Calculated properties

[rev-vdW-DF2] substitutional defect C_S in an unsupported 2H-MoS₂ sheet one monolayer thick: equilibrium charge state at midgap = 0.00 e
[HSE06] substitutional Cu on the Hf site in freestanding 1T-HfS₂ monolayer (remark: a further charge may be stable): equilibrium charge state at midgap = -1 e, most positive stable charge state = 1 e, minimum stable defect charge q_min = -2 e
[rev-vdW-DF2] substrate-free 1L black phosphorus (phosphorene) with one adsorbed H atom: equilibrium charge state at midgap = 0.00 e
[r2SCAN+rVV10] free-standing hexagonal BN monolayer with one N atom replaced by Br (remark: a further charge may be stable): equilibrium charge state at midgap = 0.00 e
[rev-vdW-DF2] Mn on W's site beside an adatom of H in free-standing monolayer 2H-WSe2: equilibrium charge state at midgap = 0.00 e
[r2SCAN+rVV10] adatom of H on the S face on free-standing monolayer WSSe (Janus 2H): equilibrium charge state at midgap = 1 e
[rev-vdW-DF2] a vacancy of Se in free-standing monolayer 1T-HfSe2: equilibrium charge state at midgap = 1 e
[dielectric-dependent range-separated hybrid r2SCAN] in-layer Mo interstitial in free-standing 2H Janus MoSSe monolayer: equilibrium charge state at midgap = 0.00 e, most positive stable charge state = 1 e, minimum stable defect charge q_min = -1 e
[HSE06] substitutional Cl at the N site in a freestanding β-ZrNCl monolayer: equilibrium charge state at midgap = 2 e, most positive stable charge state = 2 e, minimum stable defect charge q_min = 0.00 e
[HSE06] an adatom of O on free-standing monolayer TiS3 (remark: a further charge may be stable): equilibrium charge state at midgap = 0.00 e, most positive stable charge state = 1 e, minimum stable defect charge q_min = 0.00 e
[HSE06] Mg on Si's site in free-standing monolayer MoSi2N4: equilibrium charge state at midgap = -1 e, most positive stable charge state = 0.00 e, minimum stable defect charge q_min = -2 e
[dielectric-dependent range-separated hybrid r2SCAN] N_S + V_S pair on opposite faces of a free-standing 2H-WS₂ monolayer: equilibrium charge state at midgap = 0.00 e, most positive stable charge state = 1 e, minimum stable defect charge q_min = -1 e